{"compound": "Y2GeCl2", "space_group": "R-3m", "method": "vdW-DF2", "volume [Å³ per atom]": 28.1}
{"compound": "SrInClBr2", "space_group": "P21/m", "method": "PET-OMAD-S (machine-learned potential)", "volume [Å³ per atom]": 32.7}